DFT results

| compound | symmetry | system | functional | remark | result |
|---|---|---|---|---|---|
| ordered In0.5Ga0.5S | P21/m | (010) surface, slab thickness = 7.3 Å | GW (G₀W₀@PBEsol) | - | calculated minimum vertical band gap 3.463 eV |
| Cd3Hg3SeTe5 | P1 | V_Cd× (site 3 of 3), relative to the pure elements, supercell of 24 atoms | PET-OMat-S (machine-learned potential) | - | formation enthalpy 2.25 eV |
| Ir3Mo | P63/mmc | Pd_Ir, 1 out of 18 | r2SCAN+rVV10 | - | density of electronic states g(E) within roughly 0.4 eV on either side of the Fermi level 0.629 states/eV per atom |
| CoO3Pd | R-3 | Co_Pd×, 40-atom simulation cell | r2SCAN+rVV10 | doubtful: the cells may be in different spin or electronic states, so their differences needn't come from the stated change | density of electronic states g(E) within roughly 0.4 eV on either side of the Fermi level 0.420 states/eV per atom; cell spin magnetic moment 9.004 μ_B |
| Fe3PtNi2 | - | (110) film, about 7 Å thick (on the ordered crystal's own axes), with Mn for the outermost Fe | HISS | - | calculated bandgap energy 0.00 eV |
| Co2Ge4Hf3 | C2/m | (010) surface, slab thickness = 7.9 Å | r²SCAN | doubtful | workfunction 4.40 eV |
| ScCo | Pm-3m | (110) surface, 6.5 Å film | PBEsol+DMFT | - | highest long-lived on-site d-electron moment in the paramagnetic (PM) phase 0.558 μ_B; largest equal-time local magnetic moment of any d shell 1.528 μ_B; quasiparticle mass renormalization 1.665 |
| Au2Ni3Zn3 | P-4m2 | - | WC | - | density of electronic states g(E) within roughly 0.4 eV on either side of the Fermi level 0.608 states/eV per atom |
| LaNiPt4 | P-31m | Ir_Pt (6-fold site), 1 out of 24 | GGA-PBEsol | - | substitutional energy 0.91 eV |
| Ag2Ba2Se5Th | C2/m | - | GGA-PBEsol | - | atomic volume 27.7 Å^3/atom |
| CHf6N5 | Cmmm | - | GGA-PBEsol | - | Debye temperature from elastic wave velocities 521.7 K |
| AlCo2Ge2 | P-3m1 | - | GGA-PBEsol | - | atomic volume 13.3 Å^3/atom |
| La4SrTe5 | I4/mmm | (100) surface, slab thickness = 6.8 Å | AM05 | - | density of electronic states g(E) within roughly 0.2 eV on either side of the Fermi level 0.503 states/eV per atom |
| AsMgPd2 | Pnma | (001) surface, slab thickness = 5.6 Å | r²SCAN | - | workfunction 4.52 eV |
| GaLaNi2 | - | (10-10) surface slab, thickness: approx. 11 Å, indexing: ordered cell, substitution: Ce for outermost La | GGA-PBEsol | - | density of electronic states g(E) within roughly 0.2 eV on either side of the Fermi level 0.981 states/eV per atom; spin polarisation near the Fermi level 16.34 %; largest atomic spin magnetic moment 0.169 μ_B |
| BiSb5SeTe8 | Cm | - | PBEsol+D3(BJ) | - | calculated bandgap energy 0.21 eV |
| CuNi3Pt12 | P4/mmm | Ag_Pt (site 3 of 5), x_Ag = 4.17% | r²SCAN | - | density of electronic states g(E) within roughly 0.4 eV on either side of the Fermi level 0.996 states/eV per atom; spin polarisation near the Fermi level -24.48 %; largest atomic spin magnetic moment 0.990 μ_B |
| Ti4Ir4Si3Ge | Pm | - | GGA-PBEsol | - | density of electronic states g(E) within roughly 0.4 eV on either side of the Fermi level 0.649 states/eV per atom; energy of mixing ΔE_mix (reference states: TiIrSi and TiIrGe, both in space group Pnma) -1.001 meV atom⁻¹ |
| Ni3Pt4W2 | - | (100) surface slab, thickness: approx. 8 Å, indexing: ordered cell, substitution: Pd for outermost Ni | GGA-PBEsol | - | density of electronic states g(E) within roughly 0.2 eV on either side of the Fermi level 0.864 states/eV per atom |
| HfZrS2Se2 | - | Bi substituting for Zr in a sheet, 25% Bi | LDA | - | calculated largest gap near E_F 1.089 eV; calculated gap between the highest occupied and lowest unoccupied levels 0.000 eV |
| AsGe2HgP3Zn | P1 | - | GGA-PBEsol | - | average distance d_avg from Zn to the 4 nearest atoms 2.390 Å |
| AlNi2Ti2 | P4/mbm | (100) surface, slab thickness = 6.7 Å | HSE06 | - | density of electronic states g(E) within roughly 0.2 eV on either side of the Fermi level 0.650 states/eV per atom |
| Mo5S3Se7 | Cm | - | rVV10 | without LO-TO splitting | top zone-centre optical mode 400 cm-1 |
| O4SrW | C2/c | Lu_Sr, 1 out of 4 | r²SCAN | doubtful: differences from other cells or methods may come from unequal k-meshes, smearings or other settings | largest atomic spin magnetic moment 0.370 μ_B |